DFT results

[rev-vdW-DF2] reaction Co(iPr-dad)2* → Co(iPr-dad)* + iPr-dad* on Co/Si-terminated CoSi(100) precovered with 20.5 Co per nm², 1.56 nm² cell, iPr-dad: 1,4-diisopropyl-1,4-diazabutadiene (remark: the barrier may be far too high, as the path may not begin at the reactant's lowest pose; the surface itself rearranges; DFT didn't follow the whole path): transition-state Co–N bond length for the bond being broken = 2.97 angstrom, magnitude of the TS imaginary frequency with the slab atoms held fixed = 40 cm-1, q_Bader(ads) at the TS = -0.60 e, zero-point energy correction to the forward activation energy = 0.07 eV